Sr2ScNbO6 (P4/mbm, #127) was studied in DFT (PBEsol), where its energy relative to the ordered I4/m structure equals 56.42 meV atom⁻¹ and its direction-averaged hole mass m_h (harmonic mean) equals 0.959 m_0.